Simulation summary

[learned potential, on a structure that it relaxed and DFT didn't] Ta3WB4 in Amm2, #38, (010) facet: MLIP adsorption energy of OH (MLIP-relaxed structure) = -2.17 eV
[learned potential, on a structure that it relaxed and DFT didn't] BCT-ZnO, (100) facet: MLIP adsorption energy of OH (MLIP-relaxed structure) = 2.30 eV
[learned potential, on a structure that it relaxed and DFT didn't] rutile TiO2 in P42/mnm, (100) surface: MLIP adsorption energy of OH (MLIP-relaxed structure) = 2.15 eV